Computed values

r2SCAN on r2SCAN+rVV10 geometries gives a C atom (in C4H11N2, which has no bond to the surface; bonded to 2 N and C) of reacted N,N'-dimethylacetamidine (turned into C4H11N2 (with H from the slab, with no bond to the surface)) on α-cristobalite SiO2(101) with 4.9 single silanols per nm² (coverage 0.61 per nm²) (remark: other products may be lower; less sure, as electrons probably drifted into a level that the hole pulls down) a QTAIM charge of C in the presence of the core hole, including the hole's charge of -0.14 e and a Bader electrons gained by the adsorbate upon core-hole creation (overestimates the charge transfer) of 0.13.

r2SCAN+rVV10 gives W(CO)₆ adsorbed on fluorinated monoclinic HfO₂(001) with 7.6 bridging F per nm² (associative (non-dissociative) adsorption at 0.95 nm⁻²) (remark: one of several forms of this termination; the surface is metastable, as it has a lower form) an E_def,surf of 0.13 eV, an adsorbate strain energy (distortion/interaction analysis) of 0.04 eV, an interaction energy of the deformed adsorbate and surface of -1.17 eV and a dispersion component of the adsorption energy from the nonlocal correlation functional of -0.51 eV.

r2SCAN with HSE06 band edges + a polaron self-interaction correction gives Mg on Si's site in 3C-SiC (F-43m) (in the growth that favours it most, with chemical potentials relative to the elements of -0.01 eV for Mg and -0.59 eV for Si) (remark: not checked against measurements) a defect formation energy at the valence band maximum (q = -1) of 5.15 eV and a midgap formation energy of 4.04 eV.

harmonic transition-state theory on optB88-vdW//rev-vdW-DF2 predicts that the elementary step SiFI₂* → SiI₂* + F* on Si-terminated MoSi₂(101̄1) (hexagonal phase) (remark: the same calculation in rev-vdW-DF2 missed its lab check on barriers; an adsorbate has partly split) has a log10 k_fwd (s⁻¹) at 200 °C of 5.1, a log10 k_fwd (s⁻¹) at 300 °C of 6.4 and a log10 k_fwd (s⁻¹) at 400 °C of 7.3.

LAK on r2SCAN geometries gives an In atom (bonded to 6 O; 3.88 Å from the defect) at an O vacancy (charge 0; the missing O was bonded to 2 In and 1 Ga; nearest metals Ga at 1.6 Å, In at 1.8 Å, In at 2.4 Å, Ga at 3.3 Å and Zn at 3.4 Å) in amorphous InGaZnO₄ cooled from the melt at 3 K/ps (remark: such values missed their lab check, which had only other elements; a learned potential made the glass; the sign means little, as η is near 1) a quadrupole coupling constant C_Q of ¹¹⁵In of -223 MHz.

DFT (r2SCAN) gives polar orthorhombic ZrO₂ (space group 29) with cation-site Sc at 6.25% and compensating O vacancies on 1.56% of the O sublattice ((001)-oriented film at -2% biaxial strain, single Zr₃₀Sc₂O₆₃ special quasirandom structure) (remark: not checked against measurements) a mean static dielectric constant at fixed strain of 24.0, a clamped out-of-plane dielectric constant of the film (static) of 27.4, an ε∞ (mean) of 4.99, a static dielectric tensor component ε11 at fixed strain, with 1 along the long axis a of 20.3, a constant-strain static dielectric constant, b-axis component of 24.3 and an ε33^S (static, polar axis c) of 27.4.

rev-vdW-DF2//r2SCAN+rVV10 predicts that HfCl4 adsorbed on a full inhibitor layer of trimethoxy(phenyl)silane (bound by SiPh(OMe)3 → SiC9H13O3* + ½ H2; 1.3 per nm²), less one molecule per cell, on clean tungsten (110) surface (in-plane cell area 1.48 nm²) (remark: not checked against measurements) has a molecular adsorption energy (negative if bound) of -2.76 eV.

CCSD(T)//ωB97X-D3(BJ) gives the gas-phase dissociative electron attachment e⁻ + TaO(OMe) → Ta(OMe) + O⁻ (remark: not checked against measurements; spin-contaminated) a reaction threshold energy from thermochemistry at 0 K of 6.80 eV.

r2SCAN+rVV10 predicts that InSe monolayer, free-standing, with one top-side Se point vacancy and one Na atom (adsorption geometry, approach from the underside) has a Bader charge of Na of 0.89 e, a Hirshfeld moment on Na of 0.00 μB, a total spin moment of the cell of 1 μB and a shortest Na–Se interatomic distance of 2.87 Å.

hybrid DFT (HSE06) predicts that the Oᵢ–Hᵢ pair in ordered Hf₀.₅Zr₀.₅O₂ (Pc) (polar orthorhombic phase, Hf and Zr in alternate (001) planes, charge 0, spin 1/2, about C1 symmetry, nucleus: O with 1 H at 0.99 Å, 1 Hf at 2.14 Å and 2 Zr at 2.22 to 2.39 Å, part of the defect, 2.3 Å from the atom with the most spin) (remark: this charge is never the stable one) has a principal component of A(¹⁷O) with the smallest absolute value of -7.08 MHz, a principal component of A(¹⁷O) with the second-largest magnitude of -7.44 MHz, a ¹⁷O principal hyperfine coupling constant (largest in magnitude) of -16.2 MHz and a core spin-polarisation contribution to A_iso(¹⁷O) of 2.12 MHz.

DFT (r2SCAN) predicts that Zn on Ga's site next to interstitial H in beta-Ga2O3 (C2/m) (charge 0, on the Ga site with 4 O at 1.84 to 1.87 Å) (remark: such values missed their lab check) has an initial-state O 1s core-level binding energy shift relative to the pristine crystal for an atom 1.1 Å from the defect center of 1.13 eV, an initial-state O 1s core-level binding energy shift relative to the pristine crystal for an atom 2.0 Å from the defect center of -0.38 eV, an initial-state O 1s core-level binding-energy shift relative to the perfect crystal (single atom 2.4 Å from the defect center, lower value of the 2 inequivalent sites at that distance) of -0.66 eV, an O 1s BE(defective) − BE(pristine), initial state only, single atom, higher-valued of 2 kinds of site at 2.4 Å from the defect centre of 0.62 eV, an initial-state O 1s core-level binding energy shift relative to the pristine crystal for an atom 2.8 Å from the defect center of -0.54 eV and a mean initial-state O 1s binding energy shift of 2 atoms at 2.9 Å from the defect centre, relative to the pristine crystal of 0.03 eV.

r2SCAN+rVV10 gives a pseudomorphically strained Ti thin film on an adsorbate-free ZrN(100) substrate (3-monolayer film) an electronic work function (EWF) of 3.34 eV, a shortest bond from the contact layer to a substrate N atom of 2.06 Å, an unsigned Hirshfeld spin moment per atom in the outermost layer of 0.00 μB and an εd − EF (top layer) of 1.14 eV.

CCSD(T) with measured sublimation enthalpies and rev-vdW-DF2's formation energy of the solid gives the reaction Ti(N(CH3)2)3Cp(g) + 3 Al(C2H5)3(g) → Al3Ti(s) + 3 CH3NCH2(g) + 23/2 C2H4(g) + 7/2 H2(g) a ΔrH(298 K) of 10.72 eV.

r2SCAN on HSE06 geometries predicts that Cu on Si's site in Si2N2O (Cmc21) (charge 0, spin 3/2, about C1 symmetry, nucleus: Si with 1 O at 1.62 Å and 3 N at 1.71 to 1.73 Å, 3.16 Å from the atom with the most spin) has a Voronoi spin population of the atom of 0.001 electrons.

rev-vdW-DF2 predicts that CCHC(C)CH(C)O(a) → CCHC(C)CHC(a) + O(a) on the Ru(101̄1) facet (remark: not checked against measurements) has a surface reaction energy ΔE, each adsorbate in its own cell of -1.68 eV.

a mean-field microkinetic model on r2SCAN+rVV10//rev-vdW-DF2 (worse than guessing on published processes) gives thermal ALD of Ni2Si on Ni-terminated δ-Ni2Si(100) (axes b < a < c) from Ni(iPr-amd)2, then Si2H6 (doses: 10 Pa for 2 s then 100 Pa for 10 s, with 5 s purges, iPr-amd: N,N'-diisopropylacetamidinate) (remark: this model missed its lab check; growth from the precursor alone may be false; the model has no sink for the precursor's carbon, so any that stays limits growth; saturation is unsure, as dense layers rebuild the surface; no growth of Ni2Si, with solid C favoured; that may be false, as this functional puts deposition too far uphill) a net growth per cycle (GPC) of Ni at 100 °C of 0.00 atoms/nm², a net growth per cycle (GPC) of Si at 100 °C of 0.00 atoms/nm², a net growth per cycle (GPC) of Ni at 200 °C of 0.0052 atoms/nm² and a net growth per cycle (GPC) of Si at 200 °C of 0.010 atoms/nm².

CCSD(T)//ωB97X-D3(BJ) gives the S-loss channel forming OsS₂⁻ in DEA to gaseous OsS₃ (remark: not checked against measurements; some of this molecule's thresholds have a large triples correction; includes a large, rough spin-orbit shift) a reaction threshold energy from thermochemistry at 0 K of 1.99 eV.

optB88-vdW//rev-vdW-DF2 gives CHCH₂OH(a) → CCH₂OH(a) + H(a) on the Co(0001) facet (remark: not checked against measurements) a surface reaction energy ΔE, each adsorbate in its own cell of -0.33 eV.

DFT (r2SCAN) gives the θ-CuAl₂(110) homojunction with Al/Al₂ terminations and an interfacial F coverage of 11.5 atoms nm⁻² (listed in order from bottom to top, close-packed rows aligned in plane) (remark: this method missed its lab check; an idealized interface; the parted faces rebuild; a lower structure may exist) a W_sep,min of 0.72 J/m².

DFT (r2SCAN) predicts that the Al vacancy on Al-terminated fluorite PtAl2(111) (without reconstruction, thermodynamically most stable termination) (remark: not checked against measurements) has a Vineyard prefactor of 37 THz and an abs(ν_imag) at the saddle point of 1.7 THz.

DFT (r2SCAN) gives Al at the coincidence interface of Ir(111) with N-terminated TiN(111) (most stable interstitial site, one solute atom per 1.02 nm², matched at 16:13 surface cells, rotated by 13.9°, TiN strained by 0.8% and 0.8%) (remark: not checked against measurements; an idealized interface, with no sites tried inside the TiN) an E_seg relative to a substitutional site in bulk Ir (negative if bound) of -0.64 eV.

HSE06 on r2SCAN geometries predicts that a Zn atom (bonded to 5 O; 3.67 Å from the defect) at interstitial H (charge +1; as a hydroxyl; nearest metals In at 2.6 Å, Zn at 2.6 Å, In at 2.7 Å, In at 2.9 Å and In at 3.0 Å) in a-InZnO (In:Zn = 1:1) (remark: such values missed their lab check; a learned potential made the glass; includes a lasting rearrangement of the glass) has a ⁶⁷Zn quadrupole coupling constant (C_Q) of -26.9 MHz.

DFT (r2SCAN) gives Ba on Pb's site in PbZrO3 (Pbam) (on the 4h site with 8 O neighbours at a mean 2.73 Å) a Bader charge on Ba for defect charge state q = 0 of 1.56 e.

r2SCAN on r2SCAN+rVV10 geometries predicts that a Cl atom (in Cl3Ti; bonded to Ti; accepting an H bond from O; Cl-Ti 2.34 Å) of the adsorbed product of the step O-H* + TiCl4 → O-TiCl3* + HCl on hydroxylated α-Al₂O₃ (0001) facet with bridge-bonded OH at a surface concentration of 15.3/nm² (surface concentration Γ = 0.73 nm⁻²) (remark: the product may have lower forms) has a Bader charge on Cl in the ground state of -0.64 e, a QTAIM charge of Cl in the presence of the core hole, including the hole's charge of 0.05 e and a Bader electrons gained by the adsorbate upon core-hole creation (overestimates the charge transfer) of 0.23.

transition-state theory on optB88-vdW//r2SCAN+rVV10 gives the reaction RuCp2 → C10H9Ru* + H* (by C-H scission; RuCp2 = bis(cyclopentadienyl)ruthenium) on clean NiAl(110) surface (0.92 nm² supercell, gas pressure 10 Pa) (remark: r2SCAN+rVV10 missed its lab check on sticking probabilities; assumes that the H is carried off) a log₁₀ of the net reaction rate per surface site (s⁻¹) at 150 °C, side reactions ignored of -2.3, a log₁₀ of the net reaction rate per surface site (s⁻¹) at 250 °C, side reactions ignored of -1.8, a log₁₀ of the net reaction rate per surface site (s⁻¹) at 350 °C, side reactions ignored of -1.4 and a log₁₀ of the net reaction rate per surface site (s⁻¹) at 450 °C, side reactions ignored of -1.1.

LAK on r2SCAN geometries predicts that an In atom (bonded to 5 O; 3.65 Å from the defect) at an O vacancy holding one H (charge +1; as H on metal; the missing O was bonded to 4 In; nearest metals In at 2.0 Å, In at 2.2 Å, In at 2.8 Å, In at 3.0 Å and In at 3.6 Å) in a-InZnO (In:Zn = 5:1) (remark: such values missed their lab check, which had only other elements; a learned potential made the glass) has a quadrupole coupling constant C_Q of ¹¹⁵In of 198 MHz.

HSE06 on r2SCAN geometries predicts that an In atom (bonded to 5 O; 2.97 Å from the defect) at interstitial H (charge -1; as H on metal; nearest metals Zn at 1.7 Å, Zn at 1.7 Å, In at 2.7 Å, In at 3.0 Å and Zn at 3.0 Å) in a-InZnO (In:Zn = 1:5) (remark: such values missed their lab check, which had only other elements; a learned potential made the glass; usually not the lowest form at this charge) has a quadrupole coupling constant C_Q of ¹¹⁵In of 262 MHz.

LAK predicts that SrCu2Si2 (I4/mmm) (remark: not checked against measurements) has a (ρ₀λ)_a, constant mean free path of 13.9 ×10⁻¹⁶ Ω m², a ρ₀λ product along c (constant mean free path approximation) of 10.5 ×10⁻¹⁶ Ω m² and a (ρ₀λ)_avg, average over transport directions, constant mean free path of 12.6 ×10⁻¹⁶ Ω m².

r2SCAN+rVV10 gives SiH2(NHtBu)2 adsorbed on bare cubic TaN(100), distorted (coverage 0.65 per nm², intact) (remark: this method missed its lab check; the thin slab distorts; the surface is metastable, as it has a lower form) a ΔE_ads (negative means binding) of -3.05 eV.

rev-vdW-DF2 gives SiF2I adsorbed on Ru/Si-terminated CsCl-type RuSi(110) a closest Si(ads)–Ru(surf) contact of 2.34 Å, a closest I(ads)–Ru(surf) contact of 2.80 Å, an intra-adsorbate F–Si bond length of 1.61 Å and an intra-adsorbate Si–I bond length of 2.65 Å.

DFT-PBEsol gives the band of the skeletal bend at La bonded to five F and three O (mixed with the antisymmetric La-F stretch of F bonded to three La; skeletal bend at La bonded to six F and two O; the lower in wavenumber of 2 such; one mode per cell) on fluorinated hexagonal La2O3(0001), with 15.0 F per nm² (1.2 nm² per periodic cell) (remark: not checked against measurements; one of several forms of this termination; rough, from few k-points) a total in-plane IR intensity per cell (both components added) of 3.1 km/mol.

B2GP-PLYP-D3(BJ)//ωB97X-D3(BJ) predicts that the gas-phase dissociation TaF5(PMe3) → TaF4(PMe3) + F (remark: not checked against measurements) has an energy required to break the bond at T = 0 K of 6.27 eV.